Within transition-state theory on HSE06-D3(BJ)//r²SCAN+rVV10, the reaction OH* + HCOOH → O2CH* + H2O on a-Al2O3 with an OH site density of 7.2 sites/nm² (1.11 nm² cell, gas at 10 Pa) (remark: not checked against measurements; one patch of a glass that a learned potential made; other bonds change too; the slab has a lower form; with estimated vibrations) is found to have an Ea for desorption of the gaseous product (Arrhenius, 250 °C) of 0.92 eV and a log10 of the desorption rate constant of the gaseous product in s⁻¹ at 250 °C of 7.7.